Crystal	Space group	Case	Functional	Calculated CBM − VBM energy difference with spin-orbit interaction (negative for overlap) [eV]
K2Pd3Se4	Fddd, orthorhombic	temperature: 600, doping: 19	r²SCAN's bands with HSE06's correction to the gap (with spin-orbit coupling)	1.45